{"compound": "hafnium silver nitride Hf4AgN2", "space_group": "No. 63", "method": "r2SCAN", "g(E_F) [per eV per atom]": 0.31}
{"compound": "terbium ruthenium iodide Tb7RuI12", "space_group": "No. 148", "method": "r2SCAN+rVV10", "g(E_F) [per eV per atom]": 0.30}
{"compound": "nickel cobalt sulfide Ni2CoS3", "space_group": "No. 156", "method": "r2SCAN", "g(E_F) [per eV per atom]": 0.47}
{"compound": "Mg2RuPt9", "space_group": "P4/mmm", "method": "r2SCAN", "g(E_F) [per eV per atom]": 0.71}
{"compound": "cobalt hafnium telluride CoHfTe2", "space_group": "No. 64", "method": "r2SCAN+rVV10", "g(E_F) [per eV per atom]": 0.22}
{"compound": "cubic MnPbO3", "method": "r2SCAN+U", "g(E_F) [per eV per atom]": 0.33}
{"compound": "Mg-Rh-In compound MgRhIn3", "space_group": "No. 63", "method": "r2SCAN", "g(E_F) [per eV per atom]": 0.37}
{"compound": "Sc4IrGa3", "space_group": "P4/mmm", "method": "r2SCAN", "g(E_F) [per eV per atom]": 0.43}
{"compound": "calcium gold arsenide Ca3Au2As", "space_group": "No. 164", "method": "r2SCAN", "g(E_F) [per eV per atom]": 0.40}
{"compound": "Rh2YEuB2N2", "space_group": "No. 99", "method": "r2SCAN", "g(E_F) [per eV per atom]": 0.56}
{"compound": "Au12In5Si2", "space_group": "C2/m", "method": "r2SCAN", "g(E_F) [per eV per atom]": 0.23}
{"compound": "Ca-Sc-Pd-Pt compound CaScPdPt", "space_group": "No. 216", "method": "r2SCAN", "g(E_F) [per eV per atom]": 0.52}
{"compound": "La-Y-Ni compound LaY2Ni", "space_group": "No. 123", "method": "r2SCAN", "g(E_F) [per eV per atom]": 1.11}
{"compound": "Sc6Ge2BiSe3", "space_group": "No. 12", "method": "r2SCAN", "g(E_F) [per eV per atom]": 0.23}
{"compound": "La-Ag-Zn compound La3AgZn3", "space_group": "No. 44", "method": "r2SCAN", "g(E_F) [per eV per atom]": 0.90}
{"compound": "strontium iron boride SrFeB", "space_group": "No. 129", "method": "r2SCAN+rVV10", "g(E_F) [per eV per atom]": 0.49}